Within r2SCAN, Mg2Ge2PBi3 in C2 (strained +2.25% in shear between [001] and [010]) (remark: without LO-TO splitting) is found to have a highest-frequency Γ mode without LO–TO splitting of 348 cm^-1.
Li2HfI6 in R-3 was studied in LDA (remark: without LO-TO splitting), where its highest-frequency Γ mode without LO–TO splitting equals 281 cm^-1.